DFT results

* Hf5O4N (R-3m), on the lattice of Hf5C4N: r²SCAN mean NN distance 2.269 Å, mean distance between the oxygen site and the 6 closest atoms 2.330 Å